DFT results

[optB88-vdW] trigonal PtTiNb2S8 (platinum titanium niobium sulfide) (P3m1), P = 4.5 GPa: density of states within about 0.4 eV of the Fermi level = 0.385 states/eV per atom